Within DFT (r2SCAN), a N_i center in m-hafnium dioxide (N↑ − N↓ equivalent to 1 μB at q = -2 and 0 μB at q = -3) (remark: one charge is never the lowest (negative U); the same atoms are lower as another defect; such values missed their lab check) is found to have a relaxation energy in charge state -2, from the equilibrium geometry of charge state -3 of 1.58 eV, a Huang–Rhys factor on the q = -2 potential energy surface, starting from the q = -3 structure of 70, an effective phonon energy at charge -2, -2/-3 configuration coordinate of 20 meV, a relaxation energy in charge state -3, from the equilibrium geometry of charge state -2 of 1.73 eV, a Huang–Rhys factor on the q = -3 potential energy surface, starting from the q = -2 structure of 72 and an effective phonon energy at charge -3, -2/-3 configuration coordinate of 21 meV.